Within r2SCAN, NdRuGeF in P4/nmm is found to have a bulk modulus of 111 GPa.

PdSeO4 in C2/c was studied in r²SCAN+rVV10, where its bulk modulus equals 29 GPa.

LuNi4As2 in P42/mnm was studied in r2SCAN, where its bulk modulus equals 166 GPa.

CaCo2O4 in Pnma was studied in r²SCAN+U, where its bulk modulus equals 216 GPa.

Within r²SCAN+rVV10, Sr2PtO3 in Ama2 is found to have a bulk modulus of 102 GPa.

Within r²SCAN+U, hexagonal delafossite CuScO2 is found to have a bulk modulus of 148 GPa.

CsC9 in C2/m was studied in r2SCAN, where its bulk modulus equals 101 GPa.

Measurements on WO3 (P21/c) find a bulk modulus of 27 GPa. monoclinic WO3 in P21/c was studied in r²SCAN+U, where its bulk modulus equals 41 GPa.

NiV9O15 in P-1 was studied in r2SCAN, where its bulk modulus equals 230 GPa.

HfCoRuGa in F-43m was studied in r2SCAN, where its bulk modulus equals 207 GPa.

Li9WN5 in I-4 was studied in r2SCAN, where its bulk modulus equals 72 GPa.

MgFeRh2 in Fm-3m was studied in r2SCAN, where its bulk modulus equals 172 GPa.

NiAu7In in Cm was studied in r2SCAN, where its bulk modulus equals 147 GPa.

Within r²SCAN+rVV10, SnTe3 in P4/mmm is found to have a bulk modulus of 50 GPa.

Within PBEsol, LiSr4B3N6 in Im-3m is found to have a bulk modulus of 80 GPa.

Ti3Ru6AlSi2 in Fddd was studied in r2SCAN, where its bulk modulus equals 252 GPa.

Within r²SCAN+rVV10, NaInZrTeSe6 in C2 is found to have a bulk modulus of 26 GPa.

Within r2SCAN, Pd5As in C2/m is found to have a bulk modulus of 166 GPa.

Nb20Co3Pt6Al in Pm was studied in r2SCAN, where its bulk modulus equals 209 GPa.

Ta3WNi2N in I41/amd was studied in r2SCAN, where its bulk modulus equals 278 GPa.

Within r2SCAN, Ru3Be in P63/mmc is found to have a bulk modulus of 255 GPa.

Os2GaAl3 in C2 was studied in r²SCAN+rVV10, where its bulk modulus equals 210 GPa.

Within r²SCAN+rVV10, Al(NH3)(NH2)F2 in Pc is found to have a bulk modulus of 62 GPa.

Ca2Ti5O9 in P-1 was studied in r²SCAN+U, where its bulk modulus equals 167 GPa.